DFT results

triclinic Au5Cu4Pd2 (space group P-1) by r2SCAN -> Pd-site V_zz -1.14 ×10²¹ V/m², asymmetry parameter of the electric field gradient at Pd 0.87, size of the Pd NMR quadrupolar coupling C_Q 18.1 MHz, Pd NQR frequency ν_NQR (highest line) 4.90 MHz
orthorhombic ZnRh4Nb3 (space group Pmma) by r2SCAN -> Zn-site V_zz -1.75 ×10²¹ V/m², asymmetry parameter of the electric field gradient at Zn 0.15, size of the Zn NMR quadrupolar coupling C_Q 5.15 MHz, Zn NQR frequency ν_NQR (highest line) 1.54 MHz
orthorhombic Ti2HfP (space group Cmcm) by r2SCAN -> Hf-site V_zz -13.7 ×10²¹ V/m², asymmetry parameter of the electric field gradient at Hf 0.56, size of the Hf NMR quadrupolar coupling C_Q 1115 MHz, Hf NQR frequency ν_NQR (highest line) 231 MHz, Ti-site V_zz 1.82 ×10²¹ V/m², asymmetry parameter of the electric field gradient at Ti 0.82
orthorhombic MgSrGe2 (space group Pnma) by r2SCAN -> Sr-site V_zz -3.09 ×10²¹ V/m², asymmetry parameter of the electric field gradient at Sr 0.67, size of the Sr NMR quadrupolar coupling C_Q 22.8 MHz, Sr NQR frequency ν_NQR (highest line) 3.65 MHz, Mg-site V_zz -0.67 ×10²¹ V/m², asymmetry parameter of the electric field gradient at Mg 0.58